compound; system; theory; remark; result
WSe₂ (3 ML, layer sequence AbA BcB CbC); site order: bottom to top, uppercase = anion; rev-vdW-DF2 with spin-orbit coupling; not checked against measurements; "VBM energy at K with the top-side vacuum level set to zero -5.093 eV; share of the VBM partial charge density in layer 1 from the bottom 0.00 %; share of the VBM partial charge density in layer 2 from the bottom 2 %; share of the VBM partial charge density in layer 3 from the bottom 98 %; conduction band minimum at 0.56 of the way along Γ–K relative to the top vacuum level -4.065 eV; projected weight of the lowest-energy conduction band state on layer 1 from the bottom 41 %"
4L-MoSe₂ with the stacking sequence AbA-CaC-AbA-BaB; site order: bottom to top, uppercase = anion; optB86b-vdW; not checked against measurements; "energy of the valence band top measured from the vacuum level above -5.225 eV; conduction-band minimum (CBM) measured from the upper-surface vacuum level -4.259 eV"
3R-type bilayer BN with stacking sequence Ab-Bc; ε_biaxial = +4%, registry given bottom first, anions in caps; rev-vdW-DF2; not checked against measurements; "energy of the valence band top measured from the vacuum level above -6.016 eV; conduction-band minimum (CBM) measured from the upper-surface vacuum level -1.812 eV"
5-layer stack of MoS2 in AbA CaC BcB CaC AcA stacking; site order: bottom to top, uppercase = anion; rev-vdW-DF2; not checked against measurements; "energy of the valence band top measured from the vacuum level above -5.543 eV; conduction-band minimum (CBM) measured from the upper-surface vacuum level -4.601 eV"
a 6-layer stack of H-MoTe2 in AbA BcB CaC AbA BcB CaC stacking; sites lettered from the bottom, anions in capitals; rev-vdW-DF2; not checked against measurements; "energy of the valence band top measured from the vacuum level above -5.065 eV; conduction-band minimum (CBM) measured from the upper-surface vacuum level -4.369 eV"
a 3-layer stack of WS2 in AbA BcB CbC stacking; sites lettered from the bottom, anions in capitals; rev-vdW-DF2 with spin-orbit coupling; not checked against measurements; "absolute Γ-point VBM position (referenced to the vacuum above) -5.440 eV; share of the VBM partial charge density in layer 1 from the bottom 18 %; share of the VBM partial charge density in layer 2 from the bottom 59 %; share of the VBM partial charge density in layer 3 from the bottom 22 %; conduction band minimum at 0.53 of the way along Γ–K relative to the top vacuum level -4.343 eV; projected weight of the lowest-energy conduction band state on layer 1 from the bottom 45 %"